DFT results

[HSE06] GaN, nitrogen vacancy defect paired with iron replacing gallium, charge 0, spin 2, about Cs symmetry, nucleus: Ga with 4 N at 1.92 to 1.96 Å, 3.16 Å from the atom with the most spin, mean of 4 alike (remark: the isotropic part lacks core polarization): principal value of A(⁶⁹Ga) closest to zero = 8.03 MHz, middle principal value of A(⁶⁹Ga) by magnitude = 8.91 MHz, largest-magnitude principal value of the ⁶⁹Ga hyperfine tensor = 11.0 MHz